hexagonal Zr2BeBN [P6_3/mmc] by DFT (r2SCAN) => room-temperature resistivity 15.8 μΩ·cm
trigonal Fe8Co3Ni [P-3m1], (02-21) facet by DFT (r2SCAN) => work function Φ 4.86 eV
rhombohedral PtIrO2 [R-3m], gap: HSE06 by Meep, on r2SCAN => mask's best-focus shift between two pitches 13.8 nm, dense-line contrast of the mask 99.9 %
orthorhombic mercuric selenide [Cmcm] by r2SCAN+D4 => formation energy per atom -0.21 eV/atom; vs experiment: HgSe (F-43m): formation enthalpy = -10.35 kcal/mol, or -0.2244 eV/atom (298 K)
KNaMg2H2F4 [P4/mmm], (001) surface by r2SCAN+rVV10 => E_surf 0.56 J/m²
orthorhombic Cs2NiO4 [Pnma], temperature: 600, bands: hse06, carriers: holes, doping: 19 by AMSET without the carriers' screening of phonons (r2SCAN's bands fitted to HSE06's, with spin-orbit coupling) => hole mobility at 600 K (AMSET) 0.0 cm2/V·s, hole drift mobility along the second-best axis at T = 600 K from AMSET 0.0 cm2/V·s, ratio of POP to total scattering rate for holes in the pristine crystal at T = 600 K 99 %, 1/τ_POP (holes, pure crystal, 600 K) 1987.6 per ps, hole mobility at p = 10¹⁹ cm⁻³ and 600 K (AMSET) 0.0 cm2/V·s, p-type conductivity at p = 10¹⁹ cm⁻³ and 600 K (AMSET) 0.00 S/cm
trigonal Ti2Nb3Al [P-3m1] by DFT (r2SCAN) => formation energy per atom -0.15 eV/atom
TiOS [P213] by r2SCAN+U with the gap of HSE06, with independent particles => film extinction coefficient at 365 nm 1.00, n_film(365 nm) 4.29
ScOI [C2/m], temperature: 300 by r2SCAN+rVV10 => lattice thermal conductivity along the most conductive direction at room temperature (dispersion-corrected r2SCAN) 6.9 W m⁻¹ K⁻¹, r2SCAN-BTE orientationally averaged lattice thermal conductivity at room temperature in the isotopically pure limit 3.94 W m⁻¹ K⁻¹, four-phonon contribution to the total scattering rate of heat-carrying phonons at room temperature (BTE, r2SCAN) 14.0 %, mean free path above which phonons carry half of the heat at room temperature (Boltzmann transport, r²SCAN) 11.0 nm, lattice thermal conductivity along the a axis at room temperature from the Boltzmann transport equation with r2SCAN 0.74 W m⁻¹ K⁻¹, lattice contribution to the thermal conductivity along b at room temperature (Boltzmann transport, r2SCAN meta-GGA) 6.85 W m⁻¹ K⁻¹
BiGe2O6 [P-31m], (2-1-12) surface by r2SCAN+rVV10 => E_surf 1.14 J/m²
As2Te2Se [P21/c] by hybrid DFT (HSE06) => calculated energy gap 0.98 eV; vs experiment: As2Te2Se (amorphous): optical gap = 0.89 eV (optical absorption edge)
LaP3N6 [Pa-3] by DFT (r2SCAN) => density ρ 4.10 g/cm3, formation energy ΔEcp relative to the most competing phases 13 meV atom⁻¹, E_coh 5.19 eV/atom